Computed values

| Crystal | Symmetry | System | Functional | Remark | Result |
|---|---|---|---|---|---|
| LaRh2PtB | P2/m | Y substituting for La, 1 in 6 | r²SCAN | - | DOS within ~0.4 eV of EF 0.214 states/eV per atom |
| Na4TcO5 | I4 | Mn substituting for Na, 1 in 12 | r²SCAN | doubtful: the cells may be in different spin or electronic states, so their differences needn't come from the stated change | DOS within ~0.4 eV of EF 0.172 states/eV per atom |
| AlB2-type VB2 | P6/mmm | Ni substituting for V, 1 in 8 | WC | - | DOS within ~0.4 eV of EF 0.397 states/eV per atom |
| Pt5Rh3 | I4/mmm, tetragonal | - | r²SCAN | - | DOS within ~0.4 eV of EF 1.539 states/eV per atom |
| V4CaO8 | P1, triclinic | neutral native oxygen interstitial, 26 atoms/cell | mBEEF | - | DOS within ~0.4 eV of EF 0.250 states/eV per atom; DOS spin polarization near EF 98.76 %; net magnetic moment of the simulation cell (spin only) 10 μB; max. atomic spin moment ms 1.670 μB |
| Ca3Sr2Ba | P4/mmm, tetragonal | neutral barium-site vacancy, 24 atoms/cell | vdW-DF | - | DOS within ~0.4 eV of EF 1.399 states/eV per atom |
| Nb3Ta5N6 | C2/m, monoclinic | - | vdW-DF-cx | - | DOS within ~0.4 eV of EF 0.351 states/eV per atom |
| Mg3Y3CuSi2 | P-62m | Hf substituting for Y, 1 in 9 | HISS | - | DOS within ~0.4 eV of EF 0.302 states/eV per atom |
| In3Au4Sb | Pmm2, orthorhombic | - | SCAN+rVV10 | - | DOS within ~0.4 eV of EF 0.323 states/eV per atom |
| InPt2MgBa | I-4m2, tetragonal | nickel incorporated on the platinum sublattice, 25% Ni substitution | SCAN | - | DOS within ~0.4 eV of EF 0.507 states/eV per atom |
| WNb5C2N4 | Imm2, orthorhombic | - | HSE | - | DOS within ~0.4 eV of EF 0.268 states/eV per atom |
| Ca2IrB | R3m | - | r²SCAN+SOC | - | DOS within ~0.4 eV of EF 0.580 states/eV per atom |
| YbTlS2 | R-3m, rhombohedral | neutral sulfur-site vacancy, 28 atoms/cell | GGA-PBEsol | - | DOS within ~0.4 eV of EF 0.324 states/eV per atom |
| Y2NbIr3 | P63/mmc | Hf substituting for Nb, 1 in 6 | GGA-PBEsol | - | DOS within ~0.4 eV of EF 0.658 states/eV per atom |
| YSc2Pd4Zn | R-3m | Li substituting for Zn, 1 in 4 | GAM | - | DOS within ~0.4 eV of EF 0.728 states/eV per atom |
| NiCu3 | C2/m | neutral Cu vacancy (site 1 of 3), 32-atom cell | GGA-PBEsol | doubtful: the average over energy may be far from the value at the Fermi level itself, and can even change the other way | DOS within ~0.4 eV of EF 0.629 states/eV per atom |